[r2SCAN+rVV10] RbCdBrCl₂ in P4/mbm: density = 4.06 g/cm³, energy above competing phases = 18 meV/atom, cohesive energy = 2.92 eV/atom
[DFT-HSE06] Ac₂MgO₄ in I4/mmm: theoretical band gap = 3.5 eV